First-principles data

We ran PBEsol + Boltzmann transport with a constant mean free path on hexagonal GaMgY in P-62m, hexagonal (r²SCAN geometry) (remark: the same calculation in r2SCAN missed its lab check; the mean Hall coefficient's sign depends on the scattering that is assumed; so anisotropic that a polycrystal's value can lie far from the mean) and found that its low-field Hall coefficient R<sub>0</sub> for H ∥ a at T = 295 K is -74.6 ×10⁻¹⁰ m³/C, its initial slope dρ_H/dB of the ordinary Hall resistivity at 295 K for B ∥ c (negative if electron-like) is 29.1 ×10⁻¹⁰ m³/C and its ordinary Hall effect (OHE) coefficient averaged over orientations at 295 K (weak field, negative for electrons) is -40.0 ×10⁻¹⁰ m³/C.
We ran HSE06 on r2SCAN geometries on an O atom (neighbours Ga at 1.81 Å (which has 3 O), Zn at 1.97 Å (4 O), In at 2.10 Å (6 O); 3.04 Å from the defect) at an O vacancy (charge +1; the missing O was bonded to 1 In, 1 Ga and 1 Zn; nearest metals Ga at 1.8 Å, Zn at 1.9 Å, In at 2.4 Å, Zn at 3.3 Å and Zn at 3.4 Å) in a-InGaZnO (In:Ga:Zn = 2:1:2) (remark: not checked against measurements; a learned potential made the glass; this form is never the stable one in HSE06) and found that its ¹⁷O a<sub>iso</sub> is -36.2 MHz, its smallest-magnitude principal value of the ¹⁷O hyperfine tensor is -26.2 MHz, its intermediate-magnitude principal value of the ¹⁷O hyperfine tensor is -26.9 MHz and its largest-magnitude ¹⁷O A-tensor principal component is -55.6 MHz.
We ran ωB97M-V/SMD//B3LYP-D4 on the attack of OH⁻ in water that breaks the Si-Si bond of Si(OSiH<sub>3</sub>)<sub>3</sub>-SiH<sub>3</sub> (a model cluster for native-oxide-covered silicon) (associative pathway, 3 additional explicit waters, etchant concentration 1 mol/L) (remark: this method missed its lab check) and found that its electronic energy change from the isolated reactants to the product complex is -195.8 kJ/mol.
We ran ωB97M-V//r2SCAN+rVV10 on SiH<sub>3</sub>Cl adsorbed on Cl-terminated Si(100)-(2×1) with one Cl per dimer atom (non-dissociative adsorption, θ = 0.85 nm⁻²) (remark: not checked against measurements) and found that its energy of adsorption, negative when adsorption is favorable is -0.23 eV.
We ran r2SCAN on r2SCAN+rVV10 geometries on an N atom (bonded to 2 C and Hf; one of 2 alike) of intact adsorbed Hf(NMe2)4 on pristine monoclinic HfO<sub>2</sub>(-111) (coverage 0.76 × 10¹⁴ cm⁻²) and found that its ground-state Bader charge of N is -1.28 e, its Bader charge of N with the core hole (hole charge included) is -1.20 e, its increase in the adsorbate's Bader electron population with the core hole (an overestimate of the charge transfer) is 0.17 and its CLS_max − CLS_min for N 1s over like atoms (initial state) is 0.26 eV.
When AlH(N(CH<sub>3</sub>)<sub>3</sub>) adsorbed on the Rh (111) facet is calculated with rev-vdW-DF2, the total net Bader charge summed over the adsorbate atoms is 1.62 e, the change in work function due to adsorption of one adsorbate per 1.01 nm² is -2.38 eV and the harmonic ν<sub>max</sub> of the adsorbate is 3041 cm⁻¹.
When gaseous TaF3Cl (name: chlorotrifluorotantalum) is calculated with binary-encounter-Bethe (BEB) theory on Hartree-Fock orbitals with an ωB97M-V threshold (remark: not checked against measurements; Hartree-Fock's electronic state may differ from DFT's), the maximum total electron ionization cross section σ<sub>max</sub> is 9.08 Å² and the electron impact energy at maximum σ<sub>ion</sub> is 98 eV.
When As on Si's site in beta-Si3N4 in P63/m (net spin 0 μB at charge +1 and 1 μB at charge 0) is calculated with DFT-HSE06 (remark: one charge is never the lowest (negative U)), the (0/+1) thermodynamic transition level above the valence band edge is 3.66 eV and the (0/+1) thermodynamic transition level below the conduction band edge is 2.10 eV.
We ran DFT (LDA) on h-BN-like bulk AlN (layers kept flat) with 16.7 cat.% Y filling consecutive basal planes one at a time (fully relaxed Al<sub>40</sub>Y<sub>8</sub>N<sub>48</sub> supercell) (remark: not checked against measurements) and found that its E − E<sub>wz</sub> is 195.4 meV per formula unit.
When the gas-phase reaction [AlBr3]2 → 2 AlBr3 is calculated with a collision-limit estimate on ωB97M-V//PBE0-D3(BJ) (remark: not checked against measurements), the log₁₀ of the upper-bound high-pressure-limit rate coefficient in s⁻¹ at 200 °C is 5.9, the log₁₀ of the upper-bound high-pressure-limit rate coefficient in s⁻¹ at 300 °C is 8.2 and the log₁₀ of the upper-bound high-pressure-limit rate coefficient in s⁻¹ at 400 °C is 9.8.
We ran r2SCAN on HSE06 geometries on N<sub>O</sub>–Ga<sub>Zn</sub> in monoclinic IGZO (InGaZnO<sub>4</sub>) in P2/m, monoclinic (Ga and Zn ordered in rows, charge +1, spin 1/2, on the O site with 2 Ga and 2 Zn at a mean 2.03 Å, about Cs symmetry, nucleus: Ga with 3 O at 1.86 to 1.91 Å and 1 N at 1.93 Å, part of the defect, 1.93 Å from the atom with the most spin) (remark: the isotropic part lacks core polarization; in a test radical the isotropic part was over 25% off the all-electron value) and found that its ⁶⁹Ga isotropic hyperfine coupling is -125 MHz and its b(⁶⁹Ga) (axial hf term, A∥ = a + 2b) is 1.81 MHz.
When the reaction Ru(tmm)(CO)3 → Ru(tmm)(CO)3* (between the inhibitors; Ru(tmm)(CO)3 = tricarbonyl(trimethylenemethane)ruthenium) at a full inhibitor layer of (dimethylamino)trimethylsilane (bound by SiMe3(NMe2) → SiC5H14N* + ½ H2; 2.0 per nm²) on bare Mo(110) (1.54 nm² cell, gas at 10 Pa) is calculated with transition-state theory on r2SCAN+rVV10 (remark: not checked against measurements; from a constrained structure, not a true saddle; the inhibitors move aside, over an unknown barrier; the top may be a constrained point on the way into the layer; with estimated vibrations), the common logarithm of the rate coefficient for the reverse process (per second) at 250 °C is -35.6 and the log10 of the fraction of impinging molecules that react at 250 °C is -7.5.